| Crystal | Space group | Functional | Result |
|---|---|---|---|
| tetragonal TiPd4Zn2In | P4/mmm | r2SCAN meta-GGA | bare conduction-electron plasma energy E_p 4.91 eV; lowest principal unscreened plasma frequency 3.76 eV; energy of the lowest plasmon mode 12.16 eV; total solar absorptance of an opaque surface 42 %; light transmittance τ_v of a 10 nm layer 21 %; bandwidth of hyperbolic dispersion 0.00 eV |
| tetragonal Sc4Ni3Cu | P4/mmm | r2SCAN meta-GGA | Sc 3d contribution to N(E_F) in states per eV per Sc atom 0.57; Ni 3d contribution to N(E_F) in states per eV per Ni atom 0.39; Cu 3d contribution to N(E_F) in states per eV per Cu atom 0.11 |
| monoclinic PdPuI6 | C2/m | r2SCAN+rVV10 | closest Pd–I contact distance 2.66 Å; closest Pu–I contact distance 2.92 Å |
| V6SnP | Pm-3 | r2SCAN meta-GGA | interband contribution to ε_2 at 0.5 eV 68; interband contribution to ε_2 at 0.75 eV 55; interband contribution to ε_2 at 1 eV 51; interband contribution to ε_2 at 1.25 eV 47; interband contribution to ε_2 at 1.5 eV 32; interband contribution to ε_2 at 2 eV 32 |
| hexagonal Ca3AgGa3Sn2 | P-62m | r2SCAN meta-GGA | reflection dip wavelength λ_dip 410 nm; reflectivity at the dip 53 % |
| tetragonal Cu2CoGeSe4 | I-4 | r2SCAN meta-GGA | average spin moment per Co atom including induced moments 2.9 μ_B |
| tetragonal TaV4Ru5 | P4/mmm | r2SCAN meta-GGA | spontaneous magnetization 0.13 T; Fermi-level spin polarization 49 % |
| monoclinic HfZr5N6 | C2/m | r2SCAN meta-GGA | electric field gradient V_zz at Hf 0.36 ×10²¹ V/m²; Hf-site field-gradient asymmetry parameter 0.16; magnitude of the Hf quadrupole coupling constant 29.4 MHz; frequency of the uppermost Hf NQR line 6.28 MHz |